DFT results

Task: estimate the LMBJ result for a neutral As vacancy (site 5 of 6) in InAl7As8 (space group Pmm2, no. 25) (32-atom cell) (remark: doubtful: the moment doesn't fit the electron count, so bands are partly filled on this k-mesh).
Answer: net spin moment of the cell 0.779 μB and largest spin moment on one atom 0.050 μB

Q: What does LDA give for W substituting for Si in In2Si2O7 (space group C2/m) (25% W) (remark: doubtful: the moment doesn't fit the electron count, so bands are partly filled on this k-mesh)?
A: The net spin moment of the cell is 1.741 μB and the largest spin moment on one atom is 1.105 μB.

Q: What does vdW-DF-C09 give for a substitutional Mo impurity at the Zr site (8-fold site) in Zr3GeO8 (space group I-42m, no. 121) (1 in 6)?
A: The net spin moment of the cell is 2 μB and the largest spin moment on one atom is 1.558 μB.

Q: What does r2SCAN give for a neutral O interstitial in Ba3Rh2BiO9 (space group P-3m1) (30-atom cell)?
A: The net spin moment of the cell is 5.938 μB and the largest spin moment on one atom is 0.814 μB.

Task: estimate the SCAN+rVV10 result for a substitutional Si impurity at the Bi site (site 2 of 2) in LaScBi2O6 (space group R3, no. 146) (1 in 6) (remark: doubtful).
Answer: net spin moment of the cell 0.125 μB and largest spin moment on one atom 0.009 μB

Q: What does PBEsol give for Br substituting for S (site 1 of 4) in YInGeS4 (space group P21) (1 in 16)?
A: The net spin moment of the cell is 1 μB and the largest spin moment on one atom is 0.187 μB.

Task: estimate the LDA result for a neutral As self-interstitial in Al4PAs3 (space group Pm, no. 6) (32-atom cell) (remark: doubtful).
Answer: net spin moment of the cell 0.297 μB and largest spin moment on one atom 0.104 μB

Q: What does r²SCAN+D3(BJ) give for a substitutional Sb impurity at the Hg site in CsLiHgTe2 (space group I-4m2, no. 119) (1 in 5)?
A: The net spin moment of the cell is 1 μB and the largest spin moment on one atom is 0.171 μB.

Q: What does PBEsol give for a substitutional Cu impurity at the B site in zinc blende boron phosphide (1 in 27) (remark: doubtful)?
A: The net spin moment of the cell is 0.222 μB and the largest spin moment on one atom is 0.031 μB.

Task: estimate the HSE06 result for Mn substituting for Al in CuAlTe2 (space group I-42d) (1 in 10).
Answer: net spin moment of the cell 4 μB and largest spin moment on one atom 4.423 μB

Task: estimate the r2SCAN result for a substitutional Ni impurity at the Co site in Li2CoCrO4 (space group P2/m, no. 10) (1 in 8).
Answer: net spin moment of the cell 27 μB and largest spin moment on one atom 2.972 μB

Q: What does r2SCAN give for a substitutional Pd impurity at the Zn site in ZnTe (zinc telluride) (1 in 16) (remark: doubtful: the moment doesn't fit the electron count, so bands are partly filled on this k-mesh)?
A: The net spin moment of the cell is 0.889 μB and the largest spin moment on one atom is 0.329 μB.

Task: estimate the HSE06 result for La substituting for Eu (site 3 of 3) in Eu2O3 (space group C2/m) (1 in 12).
Answer: net spin moment of the cell 66 μB and largest spin moment on one atom 5.961 μB

Q: What does r2SCAN give for a substitutional Cu impurity at the Ni site in NiRhF6 (space group R-3, no. 148) (1 in 4)?
A: The net spin moment of the cell is 11 μB and the largest spin moment on one atom is 1.824 μB.

Q: What does r²SCAN+D3(BJ)-ATM give for a substitutional vanadium impurity at the Mg site in NiAs-type magnesium telluride (space group P63/mmc, no. 194) (1 in 36)?
A: The net spin moment of the cell is 3 μB and the largest spin moment on one atom is 2.773 μB.

Q: What does PBEsol give for a substitutional Mg impurity at the Si site in SiO2 (silicon dioxide) (space group P6322, no. 182) (1 in 12)?
A: The net spin moment of the cell is 2 μB and the largest spin moment on one atom is 0.302 μB.

Task: estimate the mTASK result for a substitutional W impurity at the Mg site in MgAl2O4 (magnesium aluminum oxide) (space group I41/amd, no. 141) (1 in 4).
Answer: net spin moment of the cell 4 μB and largest spin moment on one atom 2.973 μB

Task: estimate the HSE06 result for a substitutional Cl impurity at the O site (site 4 of 5) in NaNb3O8 (sodium triniobate) (space group Pmmn, no. 59) (1 in 32) (remark: doubtful).
Answer: net spin moment of the cell 0.500 μB and largest spin moment on one atom 0.056 μB

Task: estimate the r2SCAN result for a substitutional Ce impurity at the La site (4-fold site) in La3NbO7 (space group Cmcm, no. 63) (1 in 12) (remark: doubtful).
Answer: net spin moment of the cell 1 μB

Task: estimate the GAM result for a substitutional Au impurity at the Cd site in CdZnSi2P4 (space group I-4, no. 82) (1 in 5).
Answer: net spin moment of the cell 0.905 μB and largest spin moment on one atom 0.161 μB

Task: estimate the PBEsol result for a substitutional Rh impurity at the Ni site in 2H-barium nickelate (1 in 6) (remark: doubtful: the cell isn't fully relaxed).
Answer: net spin moment of the cell 1 μB and largest spin moment on one atom 0.492 μB

Task: estimate the PBEsol result for a neutral P vacancy (site 5 of 6) in Al7P6As (space group R3m, no. 160) (56-atom cell) (remark: doubtful: the moment doesn't fit the electron count, so bands are partly filled on this k-mesh).
Answer: net spin moment of the cell 0.778 μB and largest spin moment on one atom 0.065 μB

Q: What does PBEsol give for Cu substituting for Ge in Y2GeO5 (space group C2/c) (1 in 4)?
A: The net spin moment of the cell is 3 μB and the largest spin moment on one atom is 0.977 μB.

Q: What does PBEsol give for a substitutional Ga impurity at the Zn site (site 2 of 2) in MgCdZnSe3 (space group P3m1, no. 156) (1 in 6) (remark: doubtful)?
A: The net spin moment of the cell is 0.108 μB and the largest spin moment on one atom is 0.023 μB.